Computed values

Formula; Symmetry; Case; Method; Remark; Result
tetragonal ordered Hf0.5Zr0.5O2; P-42_1m; neutral Hf vacancy (V_Hf), 24-atom host supercell; DFT (PBEsol); doubtful; "net spin moment of the cell 4 μB; largest spin moment on one atom 0.797 μB"
tetragonal ordered Ge0.5Si0.5O2; P-42_1m; -; HSE06@PBE; -; theoretical smallest direct gap 4.552 eV
hexagonal TaMoS4; P-6m2; neutral Mo vacancy (V_Mo), referenced to the elemental phases, 24 atoms per supercell, biaxial ε_∥ = +1% in (0001); optB88-vdW; doubtful: it includes the strain energy of another functional's geometry; formation energy 6.39 eV
monoclinic ordered BaSe1.5S0.5; Pc; -; WC; -; theoretical band gap 0.52 eV
tetragonal BaSrZr2O6; I-42m; -; DFT (PBE); -; theoretical band gap 3.60 eV
BaSr3Mg2P3Cl3; Cm; -; DFT (PBE); -; hole mass (harmonic mean over directions) 1.077 m_e
vacancy-ordered double perovskite cesium hexachloroplumbate(IV); Fm-3m; Pb-site Sb (Sb_Pb), sublattice concentration 1/4; DFT (PBEsol); doubtful: it includes the strain energy of another functional's geometry; substitution energy -0.35 eV
monoclinic AuCu3Sn4; C2/m; -; DFT (PBEsol); -; shortest distance between two atoms 2.493 Å
hexagonal ZrCo6Si5Ge; P6mm; -; PET-OMat-S (machine-learned potential); -; formation energy -0.56 eV per atom
trigonal ordered Hf0.2Ti0.8Se2; P-3m1; -; rev-vdW-DF2; -; density of states within about 0.4 eV of the Fermi level 0.281 states/eV per atom
Fe2B; I4/mcm; (101) surface, 8.0 Å film; DFT (PBEsol); -; magnetic moment 1.25 μB per atom
rhombohedral ReRu; R-3m; neutral Ru on the Re site (Ru_Re), 32-atom host supercell; DFT (LDA); -; density of states within about 0.4 eV of the Fermi level 0.964 states/eV per atom
L12 NbRu3 (111) surface; -; 4.5-Å-thick slab; DFT (PBEsol); -; work function 4.80 eV
CrZrN2; P4/mmm; -; PW91; -; "density of states within about 0.2 eV of the Fermi level 0.347 states/eV per atom; mean Fermi velocity 5.858 10⁵ m/s; spin polarisation near the Fermi level 13.79 %; largest spin moment on one atom 2.521 μB"
cubic ruthenium metal (Ru); Fm-3m; (110)-oriented surface, 13.2-Å-thick slab; DFT (PBE); doubtful: it includes the strain energy of another functional's geometry; surface energy 2.91 J/m²
triclinic La3SiI5 (001) surface; P-1; 9.1-Å-thick slab; DFT (PBEsol); -; ionization energy 3.93 eV